Computed values

Task: estimate the HSE06@PBE result for the (010) facet of Al2In3P4Sb (Cm, No. 8) (6.2 Å film).
Answer: theoretical smallest direct gap 1.289 eV

Q: What does HSE06@PBE give for the (001) surface of CaWO4 (I41/a) (11.5 Å film)?
A: The theoretical smallest direct gap is 5.788 eV.

Q: What does DFT-PBE give for a thin (110)-oriented layer of CdTe (about 12 Å thick, with S for the outermost Te)?
A: The theoretical smallest direct gap is 0.809 eV.

Task: estimate the HSE06@PBE result for the (0001) facet of rhombohedral LaOF (6.7 Å film).
Answer: theoretical smallest direct gap 6.197 eV

Task: estimate the HSE03 result for the (10-10) surface of TlBiTe2 (R-3m) (6.6 Å film) (remark: doubtful: the step to a band edge, which was taken from another method's bands, may not hold here).
Answer: theoretical smallest direct gap 0.340 eV

When bulk ZnGeP2 (chalcopyrite, I-42d) is measured, the smallest direct gap is 2.37 eV (300 K, A transition, pseudodirect material).
Q: What does GLLB-SC give for the (110) surface of chalcopyrite ZnGeP2 (I-42d) (5.8 Å film)?
A: The theoretical smallest direct gap is 1.074 eV.

Experiment gives bulk LiF (rock-salt, Fm-3m) a band gap of 14.0 eV (approximate).
Task: estimate the DFT-PBE result for the (110) facet of rock-salt LiF (4.3 Å film).
Answer: theoretical smallest direct gap 5.689 eV

When bulk AlAgTe2 (chalcopyrite, I-42d) is measured, the band gap is 2.2 eV.
Q: What does HSE06@PBE give for the (110) facet of AlAgTe2 (I-42d, No. 122) (6.6 Å film)?
A: The theoretical smallest direct gap is 1.240 eV.

Q: What does DFT (LDA) give for SnTiPb2O6 (Amm2, No. 38)?
A: The theoretical smallest direct gap is 1.865 eV.

Q: What does HSE06@PBE give for a thin (100)-oriented layer of AlGaO3 (about 12 Å thick (on the ordered crystal's own axes))?
A: The theoretical smallest direct gap is 4.738 eV.

As measured, bulk TiO2 (rutile, P42/mnm) has a smallest direct gap of 3.2 eV.
Q: What does DFT-PBE give for the (110) facet of rutile TiO2 (P4_2/mnm, No. 136) (6.4 Å film)?
A: The theoretical smallest direct gap is 2.428 eV.

Task: estimate the HSE06@PBE result for a free-standing 2D crystal of SnGeS2 (Pmc2_1, No. 26) (2 layers).
Answer: theoretical smallest direct gap 1.810 eV

Experimentally, bulk PbF2 (CaF2 type, Fm-3m) has a band gap of 5.0 eV (approximate).
Task: estimate the DFT-PBEsol result for the (001) facet of α-PbF2 (3.8 Å film).
Answer: theoretical smallest direct gap 4.559 eV

Task: estimate the HSEsol result for the (110) facet of PtTiSi (F-43m, No. 216) (10.4 Å film).
Answer: theoretical smallest direct gap 0.539 eV

Task: estimate the DFT-PBE result for SnSrS3 (Pnma, No. 62).
Answer: theoretical smallest direct gap 1.066 eV

Task: estimate the HSEsol result for AlInAsSb (P3m1, No. 156).
Answer: theoretical smallest direct gap 0.575 eV